1. ZnRhCuTa (space group I-4m2, tetragonal): SevenNet-l3i5 (machine-learned potential) C44 35.42 GPa, isotropic Poisson ratio (VRH) 0.438, longitudinal wave velocity of the polycrystalline aggregate 4.231 km/s, aggregate shear-wave velocity V$_S$ 1.409 km/s, elastic-constant Debye temperature T$_D$ 196.1 K
2. Zr2Ir3In2 (space group R-3m): r2SCAN (remark: without LO-TO splitting) ω$_{max}$(Γ) 208 1/cm
3. distrontium cuprate (space group Immm, orthorhombic), (010) in-plane biaxial strain of -1%: r2SCAN average DOS within approximately ±0.2 eV of the Fermi level 0.112 states/eV per atom, energy relative to the unstrained structure 1.931 meV per atom, average in-plane stress (tensile positive) -2.176 GPa
4. ZnLuPO (space group R-3m, rhombohedral): r2SCAN softest optical mode frequency at q = 0 (negative if unstable) 81.02 1/cm, mean clamped-ion dielectric constant 7.779, direction-averaged n(0) 2.789
5. titanium orthosilicate (space group Cmmm, orthorhombic): PBEsol B$_0$ 257 GPa
6. CuYMgP$_2$ (space group Cm, monoclinic): r2SCAN volume per atom 18.9 Å³/atom
7. dimanganese nitride (space group P6$_3$/mmc, hexagonal): LDA softest optical mode frequency at q = 0 (negative if unstable) 174.0 1/cm
8. Pd$_2$CoCr (space group P4/mmm, tetragonal): MACE-MPA-0 (machine-learned potential) B$_0$ 164 GPa